Calculations on Ge_Zn-H complex near the a-HfO2/a-InGaZn4O7 interface (1.7 Å into the amorphous InGaZn4O7 from interface 1) with r2SCAN meta-GGA (remark: one site in one model; this method missed its lab check) yield a O-H bond length (charge state +3) of 1.002 Å, a harmonic O-H stretch wavenumber (charge state +3) of 2972 cm-1, an anharmonic O-H stretch wavenumber (charge state +3) of 2516 cm-1, a harmonic O-D stretch wavenumber (charge state +3) of 2163 cm-1 and an anharmonic O-D stretch wavenumber (charge state +3) of 1933 cm-1.

With r2SCAN meta-GGA, we obtain for Al on Ga's site with added H near the interface of amorphous SiO2 on β-Ga2O3(-201) (2.5 Å into the β-Ga2O3 from interface 1) (remark: one site in one model; this method missed its lab check) a O-H bond length (charge state +1) of 0.975 Å, a harmonic O-H stretch wavenumber (charge state +1) of 3539 cm-1, an anharmonic O-H stretch wavenumber (charge state +1) of 3306 cm-1, a harmonic O-D stretch wavenumber (charge state +1) of 2577 cm-1 and an anharmonic O-D stretch wavenumber (charge state +1) of 2453 cm-1.